First-principles data

1. CuPdF$_4$ [P2$_1$/c, monoclinic]: r²SCAN+rVV10 average frequency weighted by the Cu partial VDOS 205 cm-1, average frequency weighted by the Pd partial VDOS 188 cm-1, average frequency weighted by the F partial VDOS 313 cm-1